Calculated properties

Calculations on an In atom (bonded to 5 O; 3.97 Å from the defect) at an O vacancy holding one H (charge -1; as H on metal; the missing O was bonded to 1 In and 2 Zn; nearest metals Zn at 1.2 Å, In at 1.9 Å, Zn at 2.1 Å, Ga at 3.1 Å and Zn at 3.7 Å) in amorphous InGaZnO4 of low density (5.53 g/cm³) with r2SCAN meta-GGA (remark: not checked against measurements; a learned potential made the glass; metals trap two of the electrons, and in HSE06 such forms are almost never as stable as charge +1; includes a lasting rearrangement of the glass; without the cell's charged background, about 0.2 eV higher per unit of positive charge; with the core hole its sign may differ) yield an initial-state In 1s binding energy relative to the average for indium in the defect-free film of -0.41 eV and an initial-state chemical shift of the In 1s XPS binding energy from the same atom's defect-free value of -0.15 eV.
With r2SCAN meta-GGA, we obtain for an In atom (bonded to 5 O; to 6 O without the defect; 2.82 Å from the defect) at interstitial H (charge -1; as a hydroxyl; nearest metals In at 2.6 Å, In at 2.6 Å, Zn at 2.7 Å, In at 2.8 Å and In at 2.8 Å) in amorphous multicomponent oxide with In, Ga and Zn cations in a mole ratio of 4:1:1 (remark: not checked against measurements; a learned potential made the glass; metals trap two of the electrons, and in HSE06 such forms are almost never as stable as charge +1; without the cell's charged background, about 0.2 eV higher per unit of positive charge; with the core hole its sign may differ) an initial-state In 1s binding energy relative to the average for indium in the defect-free film of 0.47 eV and an initial-state chemical shift of the In 1s XPS binding energy from the same atom's defect-free value of 0.62 eV.
Calculations on an In atom (bonded to 6 O; 3.08 Å from the defect) at interstitial H (charge -1; as a hydroxyl; nearest metals In at 2.4 Å, In at 2.5 Å, In at 2.6 Å, Ga at 2.8 Å and In at 3.1 Å) in a-InGaO (In:Ga = 2:1) with r2SCAN meta-GGA (remark: not checked against measurements; a learned potential made the glass; the structure isn't a minimum in HSE06; it may ionize in a larger cell; metals trap two of the electrons, and in HSE06 such forms are almost never as stable as charge +1; without the cell's charged background, about 0.2 eV higher per unit of positive charge; with the core hole its sign may differ) yield an initial-state In 1s binding energy relative to the average for indium in the defect-free film of -0.53 eV and an initial-state chemical shift of the In 1s XPS binding energy from the same atom's defect-free value of 0.05 eV.
Calculations on an In atom (bonded to 5 O; to 6 O without the defect; 2.59 Å from the defect) at interstitial H (charge -1; as a hydroxyl; nearest metals In at 2.5 Å, Zn at 2.6 Å, Ga at 2.6 Å, In at 2.6 Å and In at 3.0 Å) in amorphous multicomponent oxide with In, Ga and Zn cations in a mole ratio of 2:1:1 with r2SCAN meta-GGA (remark: not checked against measurements; a learned potential made the glass; it may ionize in a larger cell; metals trap two of the electrons, and in HSE06 such forms are almost never as stable as charge +1; includes a lasting rearrangement of the glass; without the cell's charged background, about 0.2 eV higher per unit of positive charge; with the core hole its sign may differ) yield an initial-state In 1s binding energy relative to the average for indium in the defect-free film of 0.17 eV and an initial-state chemical shift of the In 1s XPS binding energy from the same atom's defect-free value of -0.02 eV.
Calculations on an In atom (bonded to 6 O; 3.74 Å from the defect) at an O vacancy holding two H (charge 0; as two H on metals; the missing O was bonded to 2 In and 2 Zn; nearest metals Zn at 1.9 Å, In at 2.2 Å, Zn at 2.5 Å, In at 2.5 Å and Zn at 3.0 Å) in amorphous multicomponent oxide with In, Ga and Zn cations in a mole ratio of 3:1:1 with r2SCAN meta-GGA (remark: not checked against measurements; a learned potential made the glass; with the core hole its sign may differ) yield an initial-state In 1s binding energy relative to the average for indium in the defect-free film of -0.26 eV and an initial-state chemical shift of the In 1s XPS binding energy from the same atom's defect-free value of 0.16 eV.
Calculations on an In atom (bonded to 6 O; 2.91 Å from the defect) at interstitial H (charge -1; as a hydroxyl; nearest metals Ga at 2.3 Å, In at 2.4 Å, Zn at 2.7 Å, In at 2.7 Å and Zn at 2.8 Å) in amorphous multicomponent oxide with In, Ga and Zn cations in a mole ratio of 2:1:2 with r2SCAN meta-GGA (remark: not checked against measurements; a learned potential made the glass; it may ionize in a larger cell; metals trap two of the electrons, and in HSE06 such forms are almost never as stable as charge +1; without the cell's charged background, about 0.2 eV higher per unit of positive charge; with the core hole its sign may differ) yield an initial-state In 1s binding energy relative to the average for indium in the defect-free film of 0.20 eV and an initial-state chemical shift of the In 1s XPS binding energy from the same atom's defect-free value of 0.03 eV.
With r2SCAN meta-GGA, we obtain for an In atom (bonded to 6 O; 2.67 Å from the defect) at interstitial H (charge +1; as a hydroxyl; nearest metals In at 2.7 Å, Ga at 2.7 Å, In at 2.8 Å, In at 2.8 Å and Ga at 3.2 Å) in amorphous multicomponent oxide with In, Ga and Zn cations in a mole ratio of 4:2:3 (remark: not checked against measurements; a learned potential made the glass; without the cell's charged background, about 0.2 eV higher per unit of positive charge; with the core hole its sign may differ) an initial-state In 1s binding energy relative to the average for indium in the defect-free film of 0.19 eV and an initial-state chemical shift of the In 1s XPS binding energy from the same atom's defect-free value of 0.23 eV.
Calculations on an In atom (neighbours O at 2.01, 2.09, 2.20, 2.23 and 2.26 Å; nearest metal Ga at 3.04 Å) in amorphous In-Ga oxide (In:Ga = 1:2) (defect-free, quenched sample 2) with r2SCAN meta-GGA (remark: not checked against measurements; a learned potential made the glass) yield an initial-state In 1s binding energy relative to the average for indium in the defect-free film of 0.37 eV.
With r2SCAN meta-GGA, we obtain for an In atom (bonded to 5 O; 3.04 Å from the defect) at interstitial H (charge -1; as a hydroxyl; nearest metals In at 2.5 Å, In at 2.6 Å, In at 2.6 Å, In at 2.7 Å and In at 3.0 Å) in a-InZnO (In:Zn = 5:1) (remark: not checked against measurements; a learned potential made the glass; it may ionize in a larger cell; metals trap two of the electrons, and in HSE06 such forms are almost never as stable as charge +1; includes a lasting rearrangement of the glass; without the cell's charged background, about 0.2 eV higher per unit of positive charge; with the core hole its sign may differ) an initial-state In 1s binding energy relative to the average for indium in the defect-free film of 0.23 eV and an initial-state chemical shift of the In 1s XPS binding energy from the same atom's defect-free value of -0.29 eV.
Calculations on an In atom (with a share of the trapped electrons; neighbours O at 2.11, 2.21, 2.27 and 2.27 Å; nearest metal Ga at 2.58 Å; 4.55 Å from the defect) at interstitial H (charge -1; as a hydroxyl; nearest metals Zn at 2.4 Å, Ga at 2.5 Å, In at 2.5 Å, In at 3.0 Å and Ga at 3.2 Å) in amorphous In-Ga-Zn oxide (In:Ga:Zn = 2:2:1) with r2SCAN meta-GGA (remark: not checked against measurements; a learned potential made the glass; it may ionize in a larger cell; metals trap two of the electrons, and in HSE06 such forms are almost never as stable as charge +1; without the cell's charged background, about 0.2 eV higher per unit of positive charge; with the core hole its sign may differ) yield an initial-state In 1s binding energy relative to the average for indium in the defect-free film of 0.01 eV and an initial-state chemical shift of the In 1s XPS binding energy from the same atom's defect-free value of -0.32 eV.
Calculations on an In atom (bonded to 5 O; to 6 O without the defect; 2.83 Å from the defect) at an O vacancy holding two H (charge +2; as one H on metal and a hydroxyl; the missing O was bonded to 3 In and 1 Zn; nearest metals In at 1.9 Å, In at 2.3 Å, Zn at 2.6 Å, In at 2.8 Å and In at 3.4 Å) in amorphous In-Ga-Zn oxide (In:Ga:Zn = 10:1:1) with r2SCAN meta-GGA (remark: not checked against measurements; a learned potential made the glass; without the cell's charged background, about 0.2 eV higher per unit of positive charge; with the core hole its sign may differ) yield an initial-state In 1s binding energy relative to the average for indium in the defect-free film of 0.07 eV and an initial-state chemical shift of the In 1s XPS binding energy from the same atom's defect-free value of 0.23 eV.
With r2SCAN meta-GGA, we obtain for an In atom (bonded to 5 O; 2.67 Å from the defect) at an O vacancy holding two H (charge +2; as one H on metal and a hydroxyl; the missing O was bonded to 1 In and 2 Zn; nearest metals Zn at 1.9 Å, In at 2.2 Å, Zn at 2.4 Å, In at 3.1 Å and Zn at 3.6 Å) in amorphous In-Ga-Zn oxide (In:Ga:Zn = 2:1:3) (remark: not checked against measurements; a learned potential made the glass; without the cell's charged background, about 0.2 eV higher per unit of positive charge; with the core hole its sign may differ) an initial-state In 1s binding energy relative to the average for indium in the defect-free film of 0.57 eV and an initial-state chemical shift of the In 1s XPS binding energy from the same atom's defect-free value of 0.36 eV.